DFT results

* tetragonal CrFe₂Ni (I4/mmm, #139): r²SCAN real part ε_1 of the complex permittivity for 633 nm light 3.3, imaginary part of the dielectric constant at a wavelength of 633 nm 34
* tetragonal YAu₂Zn₆ (P4/mmm, #123): r²SCAN real part ε_1 of the complex permittivity for 633 nm light -12, imaginary part of the dielectric constant at a wavelength of 633 nm 27